First-principles data

H-covered 4H-SiC(0001) with one adatom bound to each topmost Si, etch step (*C)3Si• + SF4(g) → (*C)3SiF + SF3(g) (the dangling bond taking F from SF4), computational cell spanning 0.98 nm² in the surface plane / r2SCAN+rVV10 (remark: a structure isn't fully relaxed; on the hexagonally stacked one of this polytype's two terraces) / Si–F distance of the newly created bond at the product geometry 1.61 Å